Compound  System  Method  Si-Cl separation at the saddle point (bond formed in the reaction) [Å]  r(Cl-C) at the TS, bond broken [Å]  Lower bound on the imaginary frequency of the transition state [cm^-1]
Si(111) whose top-layer Si atoms each carry one F  etch step (*Si)3Si• + CH3Cl(g) → (*Si)3SiCl + CH3(g) (the dangling bond taking Cl from CH3Cl), A = 1.15 nm² per surface cell  r2SCAN+rVV10  2.33  2.05  330